Computed values

## Sr3AuPO2 (space group P4mm)
r2SCAN results
net spin moment: 0.00 μB/atom

## Mg3HfO5 (space group P-1)
r2SCAN results
net spin moment: 0.00 μB/atom